1. BaO₂ (#63): PBE+D3 electron band mass 0.90 m_0
2. RbKNb₂O₆ (#28), 2:2 superlattice: DFT-PBEsol (remark: doubtful) electron band mass 0.45 m_0
3. ZnCdHg₂S₄ (#156), 1:1 superlattice: GLLB-SC electron band mass 0.11 m_0
4. ThNBr (#129): r2SCAN+SOC electron band mass 0.80 m_0
5. 2H-WSe₂: DFT-PBEsol electron band mass 0.44 m_0
6. ordered Hf₀.₅Zr₀.₅Cl₄ (#2), 2:2 superlattice: vdW-DF-cx (remark: doubtful) electron band mass 4.16 m_0
7. BaFCl (P4/nmm): revPBE electron band mass 0.61 m_0
8. ordered AlAs₀.₅P₀.₅ (#160): revPBE electron band mass 0.32 m_0
9. Li₃PSe₂S₂ (#42), 1:1 superlattice: DFT-PBE (remark: doubtful) electron band mass 1.09 m_0
10. ZnInPS (R3m): BLYP electron band mass 0.07 m_0
11. wurtzite AlAs: DFT-PBE electron band mass 0.19 m_0 [measured: AlAs (zincblende, F-43m): electron mass 0.35 m_e (300 K)]
12. TiSiC₂ (#186): MS2 electron band mass 0.72 m_0
13. HfZrSiGeO₈ (#82), 1:1 superlattice: DFT-PBEsol electron band mass 1.58 m_0
14. InAlPAs (#6): DFT (LDA) electron band mass 0.11 m_0
15. KLaHf2O6 (Pmm2): DFT-PBE electron band mass 0.67 m_0
16. LaLuTa₂O₈ (#5), 1:1 superlattice: SCAN (remark: doubtful) electron band mass 1.55 m_0
17. Mg2SSe (R3m): DFT-PBEsol electron band mass 0.22 m_0
18. In₂GaAlAs₂P₂ (#25), 2:2 superlattice: GLLB-SC electron band mass 0.11 m_0
19. Zn₄SeSTe₂ (#156), 1:1 superlattice: DFT-PBE electron band mass 0.10 m_0
20. In₂GaAlAs₄ (#25): PBE+D3 electron band mass 0.04 m_0
21. ordered KCl₀.₅Br₀.₅ (#166): DFT (LDA) electron band mass 0.38 m_0
22. LiGaSe2 (P-3m1): PBE+D3 electron band mass 0.30 m_0
23. BaSrTi₂O₆ (#99), 2:2 superlattice: DFT-PBEsol electron band mass 0.62 m_0
24. SnGeSeTe (Pmc21): DFT-r2SCAN electron band mass 0.18 m_0
25. Zn₄TeSeS₂ (#6), 2:2 superlattice: DFT-PBEsol electron band mass 0.13 m_0
26. K₂TeCl₆ (#225): DFT (LDA) electron band mass 0.43 m_0
27. orthorhombic SiS₂ (#72): DFT (LDA) electron band mass 0.86 m_0
28. ordered SnS₁.₅Te₀.₅ (#5): DFT-PBE electron band mass 0.36 m_0
29. Sn₂Ge₂TeSSe₂ (#6), 2:2 superlattice: DFT (LDA) (remark: doubtful: the gap is so narrow that the bands may be inverted) electron band mass 0.21 m_0
30. In2IBr (C2/m), 2 + 2 superlattice: DFT-PBEsol electron band mass 0.19 m_0
31. AlGaB₂P₄ (#156), 1:1 superlattice: WC (remark: doubtful: the gap is so narrow that the bands may be inverted) electron band mass 0.30 m_0
32. ZnSnO₂ (#99), 1:1 superlattice: r2SCAN+rVV10 electron band mass 0.52 m_0